DFT results

r2SCAN gives the (11-20) surface of LiBC [P63/mmc] (6.9 Å film) a mean NN distance of 1.728 Å, a slab thickness between the outermost nuclei of 6.215 Å and a min. internuclear distance of 1.398 Å. r2SCAN gives Ru7SSi8 [P1] (middle dopant pair) (remark: doubtful: a label or description may not fit the structure that was computed) a pair binding energy (negative = bound) of -1.058 eV. LDA predicts that Cr2Sr3O8(100) surface [C2] (4.3 Å thick) has a density of states within about 0.2 eV of the Fermi energy of 0.653 states/eV per atom, a spin polarization ratio near the Fermi energy of 99.99 % and a largest local magnetic moment (spin contribution) of 0.810 Bohr magnetons. r2SCAN predicts that v_S (q = 0) (site 1 of 3) in AlVLa3S7 [P63] (24-atom host supercell) (remark: not the ground state) has a total spin magnetic moment of the cell of 6 Bohr magnetons and a largest local magnetic moment (spin contribution) of 2.441 Bohr magnetons. PBEsol predicts that Rh3V2Mg(101) surface [P4/mmm] (10.9 Å thick) has a work function Φ of 4.27 eV. r2SCAN gives WTaO4(100) surface [Pmn21] (4.1 Å thick) a work function Φ of 2.95 eV. PBEsol predicts that Ta_La (q = 0) (site 2 of 2) in TaLa2KO6 [R3] (30-atom simulation cell, with respect to the elemental phases) has a formation energy E_f of 3.84 eV. r2SCAN gives Pt_Ga in wolframite-type TaGaO4 (1 of 4 replaced) a substitution energy E_sub of 5.21 eV. DD-RSH-CAM gives Fr2TlTaO4 [Imm2] a calculated widest gap in the density of states around EF of 6.229 eV and a calculated ε(lowest unoccupied) − ε(highest occupied) of 6.229 eV. PBEsol predicts that Cd_Zn in ZnHf4N3 [P63/mmc] (1 of 6 replaced) has a substitution energy E_sub of 0.18 eV. LDA predicts that Ge substituting for Ga in ScZn2Ga [P4/mmm] (12.5% Ge) has a density of states within about 0.4 eV of the Fermi energy of 0.517 states/eV per atom. r2SCAN predicts that Cu_Al (q = 0) in Al2CuZr [C2/m] (36-atom simulation cell, with respect to the elemental phases) (remark: doubtful) has a formation energy E_f of 0.53 eV.